Simulation summary

SnPt3S3Se5 (#6), +2% biaxial strain in the (001) plane by DFT (LDA) -> D(E) averaged from about 0.4 eV below to about 0.4 eV above EF 0.169 states/eV per atom
In2Hf3N4 (P-3m1) by DFT-PBEsol -> V/N 13.4 Å3/atom
BaRuO3 (#11), on the lattice of SrRuO3 by hybrid DFT (HSE06) -> bulk modulus 203 GPa
ZrW2NbC4 (#12), +1.6% biaxial strain in the (001) plane by DFT (r2SCAN) -> lattice constant a 10.60 Å, unit-cell edge length b 3.199 Å, c-axis length 5.475 Å, mass density 10.88 g/cm³, mean nearest-neighbour (NN) spacing 2.189 Å, shortest center-to-vertex distance in the Nb coordination polyhedron 2.246 Å